Simulation summary

- ordered Mo0.75W0.25O3 (space group Pm, no. 6): PBEsol heat of formation -2.03 eV atom⁻¹
- SrCa2CuN (space group P4/mmm): r²SCAN heat of formation -0.40 eV atom⁻¹
- ordered Hg0.25Zn0.75S (space group P-43m, no. 215): WC (remark: doubtful: it includes the strain energy of another functional's geometry) heat of formation -0.64 eV atom⁻¹
- In2B3As2Sb3 (space group R3m, no. 160): PBEsol heat of formation 0.28 eV atom⁻¹
- CuGaGe (space group F-43m): HSE06 (remark: doubtful: it includes the strain energy of another functional's geometry) heat of formation 0.04 eV atom⁻¹
- SnCu2Ca (space group P4/mmm, no. 123): PET-OMat-S (machine-learned potential) heat of formation -0.08 eV atom⁻¹
- KHCl2 (space group R-3m): BEEF-vdW heat of formation -1.31 eV atom⁻¹
- Zn2AgAu2Sr (space group P-3m1, no. 164): WC heat of formation -0.40 eV atom⁻¹
- PbSi3 (space group C2/m): r²SCAN heat of formation 0.28 eV atom⁻¹
- CuZr2Hf (space group P4/mmm, no. 123): optB88-vdW heat of formation -0.11 eV atom⁻¹
- Sn3N4 (space group R-3m, no. 166): WC heat of formation 0.23 eV atom⁻¹
- ordered MgAl1.5Ga0.5O4 (space group Cm, no. 8): optB88-vdW heat of formation -3.00 eV atom⁻¹
- HgPbBaO2Br2 (space group Cm, no. 8): LDA (remark: doubtful: it includes the strain energy of another functional's geometry) heat of formation -1.71 eV atom⁻¹
- Bi2Ca3Ba2O2 (space group P-4m2, no. 115): r²SCAN heat of formation -1.89 eV atom⁻¹
- Zr3SSe5 (space group P3m1, no. 156): r2SCAN+rVV10 heat of formation -1.62 eV atom⁻¹
- GaScO3 (space group R32, no. 155): PBEsol heat of formation -2.72 eV atom⁻¹
- PdMo (space group Pmma, no. 51): r²SCAN heat of formation 0.01 eV atom⁻¹
- Zn2RuZr3 (space group P4/mmm, no. 123): LDA (remark: doubtful: it includes the strain energy of another functional's geometry) heat of formation -0.39 eV atom⁻¹
- Si3P4 (space group Fd-3m, no. 227): LDA heat of formation -0.05 eV atom⁻¹
- GaCuSTe (space group I2_12_12_1, no. 24): HSE06 heat of formation -0.51 eV atom⁻¹
- Cu4SiP (space group R-3m, no. 166): HSE06 heat of formation 0.02 eV atom⁻¹
- Co4RhHf (space group F-43m, no. 216): r²SCAN heat of formation -0.29 eV atom⁻¹
- SnZr2S2Se4 (space group P3m1, no. 156): r2SCAN+D3(BJ)-ATM heat of formation -1.27 eV atom⁻¹
- Cd3S2Se (space group Immm, no. 71): HSE06 heat of formation -0.63 eV atom⁻¹